{"formula": "HfCl4/α-cristobalite SiO2(101) with 4.9 F nm⁻²", "case": "adsorbed as the whole molecule, 0.61 per square nanometre", "xc": "r²SCAN+rVV10", "minimum Hf-F distance between adsorbate Hf and surface F [Å]": 2.56, "maximum adsorption-induced Hf–Cl bond length change [Å]": 0.035}